1. amorphous Ta2O5 surface bearing 4.7 OH groups per nm², reaction O-H* + MoF6 → O-MoF5* + HF, 1.27 nm² cell: r2SCAN+rVV10 (remark: this method missed its lab check on barriers; a lower path may exist; a proton moves first, over the path's highest saddle; one patch of a glass that a learned potential made; other bonds change too; the slab has a lower form) transition-state energy (relative to the separated reactants, after a proton's move) -1.53 eV
2. beta-gallium(III) oxide, missing O atom, on the O site with 3 Ga neighbours at a mean 1.87 Å, net spin 1 μB at charge +1 and 0 μB at charge 0, in a metastable form at charge +1: r2SCAN (remark: one charge is never the lowest (negative U); the host also self-traps holes; from an extrapolated curve; such barriers missed their lab check, and real ones can be far lower) classical hole trapping barrier from configuration-coordinate potential energy curves, defect charge 0 before capture 0.00 eV
3. gaseous AgCl(CO), name: carbonylchlorosilver: ωB97M-V//ωB97X-D3(BJ) carbon 2p content of the orbital containing the added electron in the relaxed negative ion 55 %, oxygen 2p content of the orbital containing the added electron in the relaxed negative ion 22 %, silver 5s content of the orbital containing the added electron in the relaxed negative ion 12 %, excess-electron MO fraction outside the free atoms' occupied AO shells (optimized anion) 6 %, rms radius of the added electron's orbital at the anion equilibrium geometry 1.9 Å
4. amorphous In-Ga-Zn oxide (In:Ga:Zn = 3:1:2), O atom (neighbours Zn at 1.89 Å (which has 5 O), Ga at 2.01 Å (5 O), In at 2.13 Å (5 O), Ga at 2.13 Å (5 O); 3.83 Å from the defect) at an O vacancy holding two H (charge 0; as two H on metals; the missing O was bonded to 2 In and 1 Ga; nearest metals In at 1.8 Å, Ga at 2.1 Å, In at 2.4 Å, Ga at 3.1 Å and Zn at 3.4 Å): r2SCAN (remark: such values missed their lab check; a learned potential made the glass; includes a lasting rearrangement of the glass) ¹⁷O quadrupole coupling C_Q (eQV_zz/h) 2.63 MHz, EFG tensor asymmetry 0.43
5. Br2 adsorbed on H-terminated Si(111), with one H on each top Si atom, coverage 0.87 per nm², intact: ωB97M-V//r2SCAN+rVV10 (remark: not checked against measurements; at best metastable, as a reacted form is lower in r2SCAN+rVV10) energy of adsorption, negative when adsorption is favorable -0.16 eV
6. amorphous In-Ga-Zn oxide (In:Ga:Zn = 1:3:2), O atom (bonded to 3 Ga; 3.54 Å from the defect) at interstitial H (charge +1; as a hydroxyl; nearest metals Ga at 2.4 Å, Zn at 2.5 Å, Ga at 2.9 Å, In at 3.0 Å and In at 3.0 Å): HSE06 on r2SCAN geometries (remark: such values missed their lab check; a learned potential made the glass) ¹⁷O quadrupole coupling C_Q (eQV_zz/h) 5.75 MHz
7. interstitial O in amorphous In-Zn-O with an In/Zn atomic ratio of 1/1, at a site where it rests at charge 0 as a peroxide ion, with O bonded to Zn at 1.98 Å, Zn at 2.10 Å, In at 2.62 Å, and O bonded to Zn at 2.03 Å, In at 2.11 Å, Fermi level at the conduction band minimum, against ½O2: HISS (remark: a learned potential made the glass; not checked against measurements, and a related check on crystals missed; one site in one model) energy of formation for charge state 0 0.73 eV, energy of formation for charge state -2 -1.14 eV
8. bixbyite yttria, missing Y atom, charge -2, spin 1/2, on the Y site with 6 O at a mean 2.28 Å, about C1 symmetry, nucleus: O with 4 Y at 2.26 to 2.33 Å, 2.79 Å from the atom with the most spin: PBEsol on HSE06 geometries (remark: this charge is never the stable one) ¹⁷O A_iso -4.82 MHz, oxygen-17 anisotropic hyperfine constant b, defined by A∥ = a + 2b -11.6 MHz, nuclear quadrupole coupling constant of ¹⁷O -1.61 MHz, spin-up minus spin-down electron count in the atom's Voronoi cell 0.076 electrons
9. α-quartz SiO2(0001) slab with a geminal hydroxyl coverage of 9.7 OH/nm², ordered monolayer of the aminosilane C10H17NSi (O-H* + R-SiMe2(NMe2) → O-SiMe2R* + HNMe2, R = phenyl), 2.44 molecules per nm², 2 per cell: rev-vdW-DF2 average number of bonds formed with the substrate 1 per molecule, average adsorbate–substrate bond length d(Si–O) 1.69 Å
10. ruthenium [No. 194], Sn_Ru at a basal <a>-type edge dislocation, Burgers vector 1/3⟨11-20⟩, line along ⟨1-100⟩, glide plane (0001), one defect per 9.3 Å of line: RPBE on PBEsol geometries (remark: the same calculation in r2SCAN missed its lab check in other metals) binding energy to the dislocation (positive = attractive) 1.93 eV
11. wet chemical oxidation of the Si-Si bond of SiF3-SiH3 (Si cluster model) with aqueous H2O2, 3 further explicit waters, etchant at 1 mol/L, multistep oxidation: r2SCAN-D4/SMD//B3LYP-D4 (remark: this method missed its lab check) overall free-energy barrier ΔG‡ (25 °C, largest climb from the reactants or any earlier minimum) 27.5 kJ/mol, log₁₀(k_TST/s⁻¹) per bond (25 °C, [etchant] = 1 M) 8.0
12. Ge(100)-(2×1), with one H on each dimer atom, C atom (in C3H9Si; bonded to 3 H and Si; one of 3 alike) of the adsorbed product of the step Ge-H* + SiMe3(NMe2) → Ge-SiMe3* + HNMe2, coverage 0.78 per nm²: r2SCAN on r2SCAN+rVV10 geometries (remark: the product may have lower forms) ground-state q_Bader(C) -0.74 e, net Bader charge of the core-ionized carbon atom, core-hole charge included -1.42 e, Bader electrons gained by the adsorbate upon core-hole creation (overestimates the charge transfer) 0.37, difference between the highest and lowest initial-state C 1s shifts of like atoms 0.08 eV
13. bare W(110), tetrakis(dimethylamido)molybdenum adsorbed on a full inhibitor layer of aniline (bound by aniline → C6H6N* + ½ H2; 2.0 per nm²), less one molecule per cell,, 1.48 nm² cell: rev-vdW-DF2//r2SCAN+rVV10 (remark: not checked against measurements) adsorption energy for molecular (undissociated) adsorption, negative if favourable -2.43 eV
14. polar o-HfO2 with 6.25% of the cations replaced by Al and 1.56% of the O sites left vacant as compensation, clamped to the polar phase's (001) plane at +1% biaxial strain, in its own lowest orientation, one quasi-random Hf30Al2O63 cell: PBEsol (remark: not checked against measurements) ΔE vs. polar Pca21 film -4.8 meV per formula unit
15. interstitial O in amorphous In-Ga-Zn oxide (In:Ga:Zn = 2:1:2), charge 0, as a peroxide ion, with O bonded to Ga at 1.98 Å, In at 2.24 Å, and O bonded to Zn at 1.95 Å, Zn at 1.99 Å: r2SCAN (remark: a learned potential made the glass) bond length d(O-O) 1.487 Å, ω_max of the defect (harmonic, host fixed) 872 cm^-1, average Bader effective charge of the O in question -0.72 e
16. electron-induced heterolytic cleavage CH3I → CH3⁺ + I⁻ in the gas phase: PBE0-D3(BJ)//ωB97X-D3(BJ) (remark: not checked against measurements) thermochemical onset at 0 K 9.40 eV